First-principles data

crystal	space group	method	E_surf [J/m²]
BaCuSiTe3 (10-2)	Pc	r2SCAN	0.32